Calculated properties

| Crystal | Theory | Remark | Work per unit area to separate the interface into two free surfaces [J/m²] |
|---|---|---|---|
| TmIn₃ (100) [Pm-3m]/SrTe (100) [Fm-3m] junction | r2SCAN+rVV10 | this method failed a lab check: work of separation | 1.11 |